Computed values

crystal; space group; theory; enthalpy of formation [eV per atom]
Mg2Cr2O7; C2/m; r2SCAN meta-GGA; -2.33